{"formula": "Al(C2H5)(acetylacetonate) adsorbed on Al/Ir-terminated IrAl(110)", "case": "acac: acetylacetonate", "xc": "rev-vdW-DF2", "r_max(Al–O), adsorbate-internal bonds [Å]": 1.88, "r_max(C–O), adsorbate-internal bonds [Å]": 1.46}